When Zr8C6Sb5 in P2/m is calculated with r²SCAN, the ρ is 6.42 g/cc, the formation energy ΔE_cp relative to the most competing phases is 74 meV atom⁻¹, the cohesive energy is 6.22 eV/atom and the density of states at the Fermi energy is 0.23 per eV per atom.
We ran r²SCAN on Ni2Pt in Immm and found that its V/N is 12.3 A^3/atom.